Calculated properties

monoclinic Mn3RhO6 (space group P21/c); PBE+U; ΔE_f: -1.73 eV/atom